{"formula": "bilayer of WSiGeN4 (N-Ge-N-W-N-Si-N from the bottom) on WSiGeN4 (N-Si-N-W-N-Ge-N from the bottom) sliding from AbBcBbA BcCaCcB to AbBcBbA CaAbAaC stacking", "case": "anion positions in capital letters, lowest atomic plane first", "xc": "optB86b-vdW", "remark": "the same calculation in r2SCAN+rVV10 missed its lab check", "shear domain wall width (Frenkel-Kontorova model) [nm]": 6.92}
{"formula": "a bilayer of WSSe (Se-W-S from the bottom) on WSSe (S-W-Se from the bottom) sliding from AbA BcB to AbA CaC stacking", "case": "under a vertical pressure of 8 GPa, sites lettered from the bottom, anions in capitals", "xc": "optB86b-vdW", "remark": "the same calculation in r2SCAN+rVV10 missed its lab check; sensitive to the choice of valence shells", "shear domain wall width (Frenkel-Kontorova model) [nm]": 2.14}
{"formula": "bilayer of BiTeBr (Br-Bi-Te from the bottom) on BiTeBr (Te-Bi-Br from the bottom) sliding from AbC AcB to AbC BaC stacking", "case": "anion positions in capital letters, lowest atomic plane first", "xc": "r²SCAN+rVV10", "remark": "this method missed its lab check", "shear domain wall width (Frenkel-Kontorova model) [nm]": 3.09}
{"formula": "bilayer of α-In2Se3-type In2S3, top layer fourfold side down and bottom layer fourfold side up, sliding from AcBbA BcCaB to AcBbA CaAbC stacking", "case": "under +2% biaxial strain, stacking listed bottom to top, anions in uppercase", "xc": "optB86b-vdW", "remark": "the same calculation in r2SCAN+rVV10 missed its lab check; a layer's own planes slip at some shifts, so it may keep its form only by symmetry", "shear domain wall width (Frenkel-Kontorova model) [nm]": 3.10}
{"formula": "a bilayer of MoSSe (S-Mo-Se from the bottom) on MoSSe (Se-Mo-S from the bottom) sliding from AbA BcB to AbA CaC stacking", "case": "at +4% biaxial strain, sites lettered from the bottom, anions in capitals", "xc": "rev-vdW-DF2", "remark": "the same calculation in r2SCAN+rVV10 missed its lab check; sensitive to the choice of valence shells", "shear domain wall width (Frenkel-Kontorova model) [nm]": 3.20}